Computed values

When Mo(CO)6 adsorbed on a full inhibitor layer of methanesulfonic acid (bound by MeSO3H → CH3SO3* + ½ H2; 6.1 per nm²), less one molecule per cell, on bare W(110) surface (in-plane cell area 1.48 nm²) is calculated with rev-vdW-DF2//r2SCAN+rVV10 (remark: not checked against measurements; the reference layer relaxed to a lower form), the molecular adsorption energy (negative if bound) is -0.31 eV.
When tricarbonyl(1,3-cyclohexadiene)ruthenium adsorbed on Cu₂O(100) with 5.6×10¹⁴ cm⁻² bridging OH (copper native oxide model) (in-plane cell area 1.43 nm²) is calculated with r2SCAN+rVV10 (remark: not checked against measurements), the molecular adsorption energy (negative if bound) is -0.78 eV.
We ran HSE06-D3(BJ)//r2SCAN+rVV10 on MoCl5 adsorbed on a full inhibitor layer of HCOOH (bound by HCOOH + OH* → CHO2* + H2O; 4.1 per nm²), less one molecule per cell, on amorphous SiO2 with 4.1 OH per nm² (1.45 nm² cell) (remark: not checked against measurements; one patch of a glass that a learned potential made; the slab has a lower form) and found that its molecular adsorption energy (negative if bound) is -1.01 eV.
We ran optB88-vdW//r2SCAN+rVV10 on (1,3-cyclohexadiene)(p-cymene)ruthenium adsorbed on a full inhibitor layer of acetylacetone (enol) (bound by Hacac + NH2* → C5H7O2* + NH3; 3.4 per nm²), less one molecule per cell, on amorphous Si₃N₄ with 4.3×10¹⁴ cm⁻² NH₂ and 4.3×10¹⁴ cm⁻² NH (in-plane cell area 1.16 nm²) (remark: not checked against measurements; crowded by its periodic images; one patch of a glass that a learned potential made; the slab has a lower form) and found that its molecular adsorption energy (negative if bound) is -1.16 eV.
When (cyclopentadienyl)trimethoxohafnium adsorbed on a full inhibitor layer of butanethiol (bound by BuSH → C4H9S* + ½ H2; 5.7 per nm²) on bare Ru(0001) (1.57 nm² cell) is calculated with rev-vdW-DF2//r2SCAN+rVV10 (remark: not checked against measurements), the molecular adsorption energy (negative if bound) is -0.45 eV.
We ran r2SCAN+rVV10 on MoCl5 adsorbed on a full inhibitor layer of 1-hexyne (bound by BuCCH → C6H9* + ½ H2; 5.6 per nm²) on bare TiN(100) (1.78 nm² cell) (remark: not checked against measurements; it binds more strongly between the inhibitors; the adsorbed precursor is ionized, so this holds only at about one per cell) and found that its molecular adsorption energy (negative if bound) is -1.23 eV.
We ran r2SCAN+rVV10 on HfCl4 adsorbed on bare WC(0001), ending in W (in-plane cell area 0.88 nm²) (remark: not checked against measurements; a lower, reacted state exists; the adsorbed molecule has a nearly broken bond) and found that its molecular adsorption energy (negative if bound) is -2.61 eV.
We ran r2SCAN+rVV10 on MoCl5 adsorbed on a full inhibitor layer of iodoethane (bound by EtI + H* → C2H5* + HI; 4.5 per nm²) on amorphous Al2O3 with 7.2 OH per nm² (1.11 nm² cell) (remark: not checked against measurements; one patch of a glass that a learned potential made; the slab has a lower form) and found that its molecular adsorption energy (negative if bound) is -1.30 eV.
We ran rev-vdW-DF2//r2SCAN+rVV10 on bis(ethylcyclopentadienyl)ruthenium adsorbed on a full inhibitor layer of (dimethylamino)trimethylsilane (bound by SiMe3(NMe2) + H* → SiC3H9* + C2H7N; 2.7 per nm²), less one molecule per cell, on a-WO₃ with 4.1 OH/nm² (W native oxide model) (in-plane cell area 1.46 nm²) (remark: not checked against measurements; one patch of a glass that a learned potential made) and found that its molecular adsorption energy (negative if bound) is -0.80 eV.
We ran r2SCAN+rVV10 on RuO4 adsorbed on a full inhibitor layer of acetylacetone (enol) (bound by Hacac → C5H7O2* + ½ H2; 2.7 per nm²) on bare Cu(111) surface (in-plane cell area 1.48 nm²) (remark: not checked against measurements; the inhibitors move aside, over an unknown barrier) and found that its molecular adsorption energy (negative if bound) is -4.05 eV.
When MoO2Cl2 adsorbed on a full inhibitor layer of butylphosphonic acid (bound by BuPO3H2 + H* → PC4H10O3* + H2; 5.1 per nm²) on Si(100)-(2×1), with one H on each dimer atom (1.18 nm² cell) is calculated with HSE06-D3(BJ)//r2SCAN+rVV10 (remark: not checked against measurements), the molecular adsorption energy (negative if bound) is -0.39 eV.
When MoO2Cl2 adsorbed on bare amorphous HfO2 (1.19 nm² cell) is calculated with r2SCAN+rVV10 (remark: one patch of a glass that a learned potential made), the molecular adsorption energy (negative if bound) is -3.08 eV.
We ran optB88-vdW//r2SCAN+rVV10 on bis(ethylcyclopentadienyl)ruthenium adsorbed on a full inhibitor layer of 3-hexyne (bound by hexyne + H* → C6H11*; 2.7 per nm²), less one molecule per cell, on amorphous TiO2 with 4.1 OH per nm² (1.46 nm² cell) (remark: not checked against measurements; one patch of a glass that a learned potential made) and found that its molecular adsorption energy (negative if bound) is -1.38 eV.
We ran HSE06-D3(BJ)//r2SCAN+rVV10 on tris(acetylacetonato)ruthenium adsorbed on native oxide of molybdenum, modeled as amorphous MoO₃ with 4.1 OH per nm² (in-plane cell area 1.46 nm²) (remark: not checked against measurements; an electron probably moves on adsorption; one patch of a glass that a learned potential made; the adsorbed molecule is an ion) and found that its molecular adsorption energy (negative if bound) is -1.94 eV.
When GaCl3 adsorbed on a full inhibitor layer of aniline (bound by aniline → C6H6N* + ½ H2; 2.6 per nm²) on bare Mo(110) surface (in-plane cell area 1.54 nm²) is calculated with rev-vdW-DF2//r2SCAN+rVV10 (remark: not checked against measurements), the molecular adsorption energy (negative if bound) is -1.34 eV.
When bis(acetylacetonato)dicarbonylruthenium adsorbed on amorphous Ta2O5 with 4.7 OH per nm² (1.27 nm² cell) is calculated with HSE06-D3(BJ)//r2SCAN+rVV10 (remark: not checked against measurements; crowded by its periodic images; one patch of a glass that a learned potential made; the slab has a lower form), the molecular adsorption energy (negative if bound) is -1.90 eV.